Calculated properties

LAK predicts that Sr3SSe2 (P-3m1, no. 164) (uniaxially strained by +1% along [1-100]) has a V/N of 30.5 A^3/atom. DFT-HSE06 gives Ti3NbCN3 (P4mm, no. 99) a V/N of 9.8 A^3/atom.